| crystal | space group | case | theory | remark | result |
|---|---|---|---|---|---|
| polar orthorhombic (Pca21) ZrO2 with Ce on 12.5% of the cation sites | - | (001) film, in-plane biaxial strain 0%, a single quasi-random Zr28Ce4O64 configuration | r²SCAN+rVV10 | - | unit-cell volume per cation site 34.87 Å^3; average anion off-centering along the polar direction, relative to the fluorite sites 0.263 angstrom; mean of the two in-plane normal stresses (positive in tension) 0.0 GPa |
| gas-phase reaction CH3CHCO → CH3CH + CO | - | - | PBE0-D3(BJ) | not checked against measurements | ΔH_rxn at 298 K 328.7 kJ mol⁻¹; entropy change of the reaction at 298 K and 1 bar 162 J/(mol K) |
| CuAl | C2/m | (110) surface, outer planes as cut: Al/Cu/Al/Al at depths of 0.0/0.4/0.8/1.3 Å, axes: 12.1 × 4.1 × 6.9 Å | r²SCAN+rVV10//rev-vdW-DF2 | not checked against measurements; the surface reconstructs far from this termination | E_vac − EF 4.52 eV |
| argutite (GeO2) | - | aluminum in an interstitial position | DFT (r2SCAN) | - | nearest-neighbour Al–O distance, charge state +3 1.75 angstrom |